With r2SCAN on HSE06 geometries, we obtain for B on Si's site next to Ga on Si's site in diamond cubic Si (Fd-3m) (charge -1, spin 1/2, about C3v symmetry, nucleus: Si with 3 Si at 2.34 to 2.37 Å and 1 Ga at 2.43 Å, 3.96 Å from the atom with the most spin, mean of 3 alike) (remark: probably depends on the cell's size) a Voronoi atomic spin population ρ of 0.017 electrons.